Simulation summary

r²SCAN with half a core hole run on amorphous ternary oxide containing indium and gallium in a mole ratio of 1 to 5, mean spectrum of 8 random O atoms, no defects, quench #8, broadening = 1 eV, energy calibrated to expt. ZnO peak (remark: such values missed their lab check; a learned potential made the glass) finished: leading-edge position of the O K-edge XAS at σ_abs = 0.25 Mb = 532.70 eV, center of gravity of the O K-edge absorption from 528 to 548 eV = 539.24 eV, energy of the 1st of 2 peaks in the oxygen K-edge X-ray absorption spectrum = 535.4 eV, O K-edge XAS peak position (peak 2 of 2) = 538.7 eV
r²SCAN + harmonic transition-state theory run on an extra Ar atom in amorphous Ta4N5, mean over cells, no tunneling (remark: not checked against measurements; a cell of the glass isn't fully settled; the settled glass's own saddles weren't calculated, which makes the barrier unsure; a most stable site has a host atom moved to another place, and a lower one may have been missed; mostly host atoms move at a saddle, so the prefactor is poor; leaves out a cell with no converged saddle; for H in metallic glasses such barriers are mostly above the measured ones; a learned potential made the glass; may be off by several orders of magnitude) finished: log10 of the diffusion coefficient in m²/s at 25 °C = -92.9, log10 of the diffusion coefficient in m²/s at 100 °C = -75.7, log10 of the diffusion coefficient in m²/s at 400 °C = -45.2
DFT (r2SCAN) run on BN (space group P63mc), wurtzite structure, in tension along [10-10], other stresses relaxed finished: volume change at 11.2% tensile strain = 9.7 %, volume change at 11.9% tensile strain = 10.2 %, volume change at 12.5% tensile strain = 10.8 %
binary-encounter-Bethe (BEB) theory on G0W0 levels//ωB97X-D3(BJ) run on gaseous Au(N2), name: (dinitrogen)gold (remark: not checked against measurements) finished: maximum total electron ionization cross section σ_max = 10.0 Å², electron energy at the ionization cross section maximum = 79 eV
rev-vdW-DF2 run on elementary step Ni(cyclo[CCHCHCHCH])* → Ni* + cyclo[CCHCHCHCH]* over NiAl(100) with Al termination (remark: this method missed its lab check; the saddle has no imaginary mode on a rigid slab) finished: energy barrier for the surface reaction from the adsorbed initial state = 0.47 eV
LAK with a full core hole on r²SCAN geometries run on amorphous indium gallium zinc oxide with an atomic ratio of In:Ga:Zn = 1:4:1, O atom (neighbours Ga at 1.82 Å (which has 4 O), Ga at 1.87 Å (4 O), Ga at 1.99 Å (5 O)), no defects, quench #1, broadening = 1 eV, energy calibrated to expt. ZnO peak (remark: such values missed their lab check; a learned potential made the glass) finished: leading-edge position of the O K-edge XAS at σ_abs = 0.25 Mb = 532.76 eV, center of gravity of the O K-edge absorption from 528 to 548 eV = 538.92 eV, energy of the 1st of 2 peaks in the oxygen K-edge X-ray absorption spectrum = 535.1 eV, O K-edge XAS peak position (peak 2 of 2) = 539.8 eV
r²SCAN molecular dynamics run on Br-substituted a-HfO2 that started with 6.7 OH per nm², with 6.7 Br per nm² replacing OH, recoil ejection of HfBr3 from the surface, 10.58 eV recoil along the outward surface normal applied to HfBr3 as a unit, bridging ligands included, 2 Hf-O and 1 Br-Hf surface bonds, Hf 2.07 Å beneath the topmost atom, 1.19 nm² supercell, T = 0 K, single MD trajectory, fragment taken as the kicked atoms with any ligands carried along, less any that detached (remark: a learned potential made the glass) finished: normal-component kinetic energy of the leaving fragment at 26.04 fs = 8.80 eV, normal-component kinetic energy of the leaving fragment at 50.04 fs = 7.08 eV, normal-component kinetic energy of the leaving fragment at 80.04 fs = 5.80 eV, normal-component kinetic energy of the leaving fragment at 113.04 fs = 4.26 eV, normal-component kinetic energy of the leaving fragment at 149.04 fs = 3.41 eV, normal-component kinetic energy of the leaving fragment at 191.04 fs = 2.84 eV
r²SCAN-D4//ωB97X-D3(BJ) run on the gas-phase ion-pair formation e⁻ + Ti(OMe)4(OMe2) → Ti(OMe)4⁻ + Me2O⁺ + e⁻ (remark: not checked against measurements) finished: thermodynamic energy threshold E_thr at 0 K = 9.79 eV
HSE06 on r²SCAN geometries run on amorphous indium gallium zinc oxide with an atomic ratio of In:Ga:Zn = 3:1:1, In atom (bonded to 5 O and 1 H; to 6 O without the defect; 1.91 Å from the defect) at an O vacancy with one H 3.6 Å away (charge -1; as H on metal; the missing O was bonded to 2 In and 1 Zn; the metals nearest to the vacant site are In at 1.6 Å, In at 2.1 Å, In at 2.2 Å, Zn at 2.6 Å and Zn at 3.1 Å) (remark: such values missed their lab check, which had only other elements; a learned potential made the glass; it may ionize in a larger cell; metals trap two of the electrons, and in HSE06 such forms are almost never as stable as charge +1) finished: C_Q (e²qQ/h) of ¹¹⁵In = 299 MHz
r²SCAN+rVV10 run on hydrogen-free a-SiOC containing 9 at.% carbon (Si42C10O64 cell), reaction Si-O + HBr → Si-Br + H-O of one molecule with one Si-O bond, scission of a representative 1.63 Å bond, with 4 O around the attacked silicon and 2 Si subtending 134° at the leaving oxygen (remark: the glass is a bond-switching model) finished: ZPE correction to the energy of the reactant complex (relative to the isolated molecule and pristine glass) = 0.04 eV
binary-encounter-Bethe (BEB) theory on G0W0 levels//ωB97X-D3(BJ) run on gaseous GaMe2(hmds), name: (bis(trimethylsilyl)amido)dimethylgallium (remark: not checked against measurements) finished: electron-impact ionisation rate coefficient for Maxwellian electrons at kT = 2 eV = 9.2e-16 m³/s, electron-impact ionisation rate coefficient for Maxwellian electrons at kT = 3 eV = 7.7e-15 m³/s, electron-impact ionisation rate coefficient for Maxwellian electrons at kT = 5 eV = 5.2e-14 m³/s, electron-impact ionisation rate coefficient for Maxwellian electrons at kT = 10 eV = 2.7e-13 m³/s
r²SCAN on HSE06 geometries run on β-Ga2O3 (space group C2/m), F on O's site next to Li on Ga's site, charge 0, spin 1/2, on the Ga site with 4 O at a mean 1.84 Å and the O site with 3 Ga at a mean 1.91 Å, about C1 symmetry, nucleus: O with 2 Ga at 1.89 to 2.02 Å and 1 Li at 1.95 Å, with the most spin (remark: in a test radical the isotropic part was over 25% off the all-electron value) finished: a_iso(¹⁷O) = -102 MHz, axial component of the ¹⁷O hyperfine tensor, (A∥ − A_iso)/2 = -117 MHz
DFT (r2SCAN) run on amorphous ternary oxide containing indium and gallium in a mole ratio of 1 to 2, H atom (neighbours In at 1.84 Å (which has 4 O), In at 2.05 Å (5 O), Ga at 2.19 Å (3 O); nearest O at 2.64 and 2.72 Å) at an O vacancy holding one H (charge 0; as H on metal; the missing O was bonded to 2 In and 2 Ga; nearest metals Ga at 1.8 Å, In at 2.0 Å, In at 2.3 Å, Ga at 2.5 Å and Ga at 3.7 Å) (remark: a learned potential made the glass; it may ionize in a larger cell; this form is never the stable one in HSE06) finished: N_s↑ − N_s↓ in the atom's PAW sphere = 0.019 electrons
rev-vdW-DF2 run on α-cristobalite SiO2(101) surface with 4.9 single silanol groups per nm², band of the Si-O stretch of O bonded to Ge and Si (mixed with the Ge-O stretch of O bonded to Ge and Si; one mode per cell) at the reacting site after the step Ge-O-H* + Hf(NMe2)4 → Ge-O-Hf(NMe2)3* + HNMe2 (earlier: GeCl4 binds at O-H and loses Cl as HCl, then H2O replaces the grafted group's Cl with OH, releasing HCl (three times)), simulation cell of 1.6 nm² (remark: such values missed their lab check in r2SCAN+rVV10; the product may have lower forms) finished: ν̃_harm = 1045 cm-1
HSE06 on r²SCAN geometries run on amorphous indium gallium zinc oxide with an atomic ratio of In:Ga:Zn = 10:1:1, O atom (bonded to 3 In and 1 Zn; 3.67 Å from the defect) at an O vacancy (charge +2; the missing O was bonded to 3 In; nearest metals In at 1.8 Å, In at 2.4 Å, In at 2.5 Å, In at 3.2 Å and In at 3.3 Å) (remark: such values missed their lab check; a learned potential made the glass) finished: nuclear quadrupole coupling constant C_Q of ¹⁷O = 3.83 MHz
DFT-PBEsol run on Si replacing Ti at the N-terminated wurtzite AlN(000-1)/C54 TiSi2(001) coincidence interface, one antisite defect in every 0.79 nm², 4:9 surface cells coincident, 0.1° twist, AlN lattice strained by 2.5% and 1.9%, axes ordered from a (shortest) to c (longest) (remark: the same calculation in r2SCAN missed its lab check; an idealized interface, with no sites tried inside the AlN; the fracture surfaces are metastable; may depend strongly on the coverage; the conductor would break within itself first) finished: Rice–Wang change in the work of separation per antisite atom on the TiSi2 fracture surface (negative if embrittling) = -1.32 eV
ωB97M-V/SMD//B3LYP-D4 run on the aqueous cleavage of the Ge-Ge bond of Ge(GeH3)(OH)2-GeH3 (a cluster model of germanium) by HF2⁻, 1 further explicit water, etchant at 1 mol/L, associative path (remark: this method missed its lab check; with so few waters the separated reactants lie too high, so the etchant seems too reactive) finished: reactant complex (RC) electronic energy relative to infinitely separated reactants = -40.3 kJ mol⁻¹, relative electronic energy of TS1 (Ge–F bond forming, separated reactants = 0) = -1.9 kJ mol⁻¹, electronic energy of INT1 (adduct) relative to the isolated reactants = -20.4 kJ mol⁻¹, TS2 electronic energy referenced to the free reactants (Ge-Ge bond-breaking step) = 53.6 kJ mol⁻¹, E_elec rel. to isolated reactants (2nd intermediate, bond broken, new group on centre) = 55.1 kJ mol⁻¹, E(TS3) − E(separated reactants) for the step with 2 H transfers = 78.3 kJ mol⁻¹
optB88-vdW//rev-vdW-DF2 run on splitting of surface-bound C6H6 into surface-bound cyclo[CCHCHCHCHCH] and one H adatom on the (111) face of platinum (remark: not checked against measurements) finished: Δ_rE for separately adsorbed species = 1.01 eV
DFT (r2SCAN) run on tetragonal strontium titanate, point defect Pd(Ti), net magnetization 1 μB (q = -1), 2 μB (q = -2) (remark: depends on the cell's size; may include a distortion of the host itself) finished: mass-weighted displacement ΔQ between charge states -1 and -2 = 2.58 amu^½ Å, maximum atomic displacement between charge states -1 and -2 = 0.17 Å
hybrid DFT (HSE06) run on ferroelectric lithium niobate, point defect Ag(Nb) (remark: less sure for a partly filled d or f shell; a charge may not be stable; the carriers may be the host's own; the host's gap is unsure) finished: (5+/4+) defect level above the top of the valence band = 0.50 eV, (5+/4+) defect level below the bottom of the conduction band = 4.63 eV
HSE06 on r²SCAN geometries run on amorphous ternary oxide containing indium and gallium in a mole ratio of 1 to 1, O atom (bonded to 3 In and 1 Ga; 3.30 Å from the defect) at interstitial H (charge +1; as a hydroxyl; nearest metals In at 2.6 Å, In at 2.6 Å, In at 3.0 Å, In at 3.4 Å and In at 3.4 Å) (remark: such values missed their lab check; a learned potential made the glass) finished: nuclear quadrupole coupling constant C_Q of ¹⁷O = -1.54 MHz
DFT (r2SCAN) run on amorphous ternary oxide containing indium and gallium in a mole ratio of 3 to 1, In atom (bonded to 5 O; to 6 O without the defect; 2.34 Å from the defect) at an O vacancy (charge +2; the missing O was bonded to 2 In and 2 Ga; nearest metals Ga at 2.2 Å, Ga at 2.3 Å, In at 2.3 Å, In at 2.4 Å and Ga at 3.6 Å) (remark: not checked against measurements; a learned potential made the glass; without the cell's charged background, about 0.2 eV higher per unit of positive charge; with the core hole its sign may differ) finished: initial-state indium 1s core-electron binding energy minus its mean value in the film without defects = 0.11 eV, initial-state chemical shift of the In 1s XPS binding energy from the same atom's defect-free value = 0.36 eV
DFT (r2SCAN) run on amorphous In-Ga-Zn oxide (In:Ga:Zn = 1:1:4), O atom (bonded to 2 In and 2 Zn; 3.45 Å from the defect) at an O vacancy holding one H (charge +1; as H on metal; the missing O was bonded to 1 In and 3 Zn; nearest metals Zn at 1.8 Å, Zn at 1.8 Å, Zn at 2.0 Å, In at 2.4 Å and Ga at 3.6 Å) (remark: not checked against measurements; a learned potential made the glass; without the cell's charged background, about 0.2 eV higher per unit of positive charge; with the core hole its sign may differ) finished: initial-state oxygen 1s core-electron binding energy minus its mean value in the film without defects = 0.80 eV, initial-state chemical shift of the O 1s XPS binding energy from the same atom's defect-free value = 0.00 eV
optB86b-vdW run on H-MoTe2 monolayer on a polar monolayer of CuInP2S6, √3×√3 on 1×1 cells, rotated by 30°, the polar layer strained to fit, as the polar layer's dipole switches from away from H-MoTe2 to toward it (remark: not checked against measurements; sensitive to the choice of valence shells) finished: area-normalized energy change = -1.45 meV/Å^2